First-principles data

We ran PBEsol on rescaled r2SCAN geometries on cleavage fracture on (110) planes in cubic Cu [Fm-3m, cubic] (cut between atomic planes 1.26 Å apart) (remark: not checked against measurements) and found that its work of cleavage into two relaxed (1×1) surfaces is 3.84 J m⁻², its ideal work of separation W_sep to create two unrelaxed surfaces is 3.95 J m⁻² and its critical stress σc for rigid cleavage, estimated at the r²SCAN peak-stress opening is 24.0 GPa.
When brittle cleavage on a (111) plane containing an interstitial hydrogen layer in cubic Pt [Fm-3m, cubic] (3.72 H per nm² or 1 per 4 primitive cells of the plane, neutral cell, cut between atomic planes 2.27 Å apart) is calculated with RPBE on rescaled r2SCAN geometries (remark: not checked against measurements), the Griffith work of fracture after relaxation (both fracture surfaces together) is 1.986 J m⁻².
When cleavage fracture on a (111) plane decorated with Si_Al substitutional defects in cubic Al [Fm-3m, cubic] (3.63 Si per nm² or 1 per 4 primitive cells of the plane, neutral cell, cut between atomic planes 2.30 Å apart) is calculated with PBEsol on rescaled r2SCAN geometries (remark: not checked against measurements), the Griffith work of fracture after relaxation (both fracture surfaces together) is 1.91 J m⁻².
We ran RPBE on rescaled PBEsol geometries on cleavage through a sheet of Zr on Co sites in the (0001) plane of Co [P63/mmc] (4.78 Zr per nm² or 1 per 4 primitive cells of the plane, neutral cell, cut between atomic planes 1.98 Å apart) (remark: not checked against measurements) and found that its Griffith work of fracture after relaxation (both fracture surfaces together) is 3.11 J m⁻².
When cleavage fracture on a (0001) plane decorated with S_Ru substitutional defects in hexagonal Ru [P63/mmc, hexagonal] (3.95 S per nm² or 1 per 4 primitive cells of the plane, neutral cell, cut between atomic planes 2.13 Å apart) is calculated with RPBE on rescaled r2SCAN geometries (remark: not checked against measurements), the Griffith work of fracture after relaxation (both fracture surfaces together) is 3.47 J m⁻².
We ran PBEsol on rescaled r2SCAN geometries on cleavage fracture on (111) planes in cubic CTi [Fm-3m, cubic] (with a stepped cut in a cell of 6.12 × 6.12 Å at 60°) (remark: not checked against measurements; may be of another magnetic state) and found that its work of cleavage into two relaxed surfaces with the energetically most favourable structure found at the r2SCAN level is 6.37 J m⁻².